Formula, Symmetry, experiment, Theory, Result
orthorhombic CrCl2, No. 58, "density 2.878 g/cm³ (orthorhombic), cohesive energy 3.58 eV per atom (heats of formation)", r2SCAN, density 2.93 g/cm³; energy above competing phases -44 meV/atom; cohesive energy 3.43 eV/atom
orthorhombic BiReO4, No. 63, -, r2SCAN+rVV10, density 9.69 g/cm³; energy above competing phases 5 meV/atom; cohesive energy 5.28 eV/atom; states at Fermi level 0.16 per eV per atom
rhombohedral ScInSe2, No. 166, -, r2SCAN, density 5.17 g/cm³; energy above competing phases 40 meV/atom; cohesive energy 4.23 eV/atom
orthorhombic LuVO3, No. 62, -, r2SCAN+U, density 8.31 g/cm³; energy above competing phases -26 meV/atom
tetragonal KBO2, No. 122, KBO2 (R-3c): density 2.3 g/cm³ (298 K), r2SCAN, density 3.40 g/cm³; energy above competing phases 221 meV/atom; cohesive energy 5.43 eV/atom
chalcopyrite AgGaSe2, -, "density 5.84 g/cm³ (chalcopyrite, X-ray), cohesive energy 3.651 eV per atom (mass spectrometry)", r2SCAN+rVV10, density 5.69 g/cm³; energy above competing phases -28 meV/atom; cohesive energy 3.42 eV/atom
trigonal LuHf2CN, No. 156, -, r2SCAN, density 12.19 g/cm³; cohesive energy 7.01 eV/atom; states at Fermi level 0.578 per eV per atom
tetragonal BaBe2As2, No. 139, -, r2SCAN, density 5.12 g/cm³; cohesive energy 3.85 eV/atom
orthorhombic KSb(BF4)F3, No. 31, -, PBE, density 2.32 g/cm³; energy above competing phases 44 meV/atom; cohesive energy 4.49 eV/atom
hexagonal LaOs3B2, No. 191, -, r2SCAN, density 14.64 g/cm³; energy above competing phases 142 meV/atom; cohesive energy 7.07 eV/atom; states at Fermi level 0.56 per eV per atom
ThGeO4, I41/a, "density 7.98 g/cm³ (scheelite (α), directly measured density)", r2SCAN+rVV10, density 8.05 g/cm³; energy above competing phases 1 meV/atom; cohesive energy 6.72 eV/atom
monoclinic Cs3BP2, No. 15, "Cs3BP2 (monoclinic): density 3.548 g/cm³ (single crystal, X-ray density)", PBE, density 3.43 g/cm³; energy above competing phases -106 meV/atom; cohesive energy 2.98 eV/atom
rhombohedral NaCa2, No. 166, -, PBE+D3, density 1.47 g/cm³; states at Fermi level 0.84 per eV per atom
monoclinic La2CdMnO6, No. 14, -, PBE, density 6.76 g/cm³; energy above competing phases -29 meV/atom; cohesive energy 5.66 eV/atom
Li2Fe3RuO8, Cc, -, r2SCAN+U, density 4.72 g/cm³; energy above competing phases 41 meV/atom
ScMn6Ga2Ge4, P6/mmm, -, r2SCAN, density 7.14 g/cm³; energy above competing phases 61 meV/atom; cohesive energy 3.68 eV/atom; states at Fermi level 0.45 per eV per atom